| Formula | Symmetry | System | Method | B displacement from the ideal lattice site [Å] |
|---|---|---|---|---|
| rutile SnO2 | P42/mnm | B on Sn's site, charge -1, B relaxed off the site, like an interstitial beside a vacancy | DFT-r2SCAN | 1.15 |
| beta-trisilicon tetranitride | - | B atom occupying a Si lattice site, charge state -1 | DFT-r2SCAN | 0.02 |